crystal  case  functional  remark  mass-weighted displacement ΔQ between charge states +1 and 0 [amu^½ Å]  maximum atomic displacement between charge states +1 and 0 [Å]
diamond cubic elemental silicon  Bi–S complex (Bi_Si–S_Si), M_tot = 0 μ_B at q = +1, M_tot = 1 μ_B at q = 0  HSE06 hybrid DFT  it has rearranged away from the named sites  0.57  0.06